First-principles data

Ta<sub>3</sub>Mn<sub>3</sub>Co<sub>3</sub>Al<sub>2</sub>Ga [Imm2] | HSE06 (remark: doubtful: it includes the strain energy of another functional's geometry) | mixing enthalpy with respect to F-43m TaMnCoGa and F-43m TaMnCoAl: -0.955 meV/atom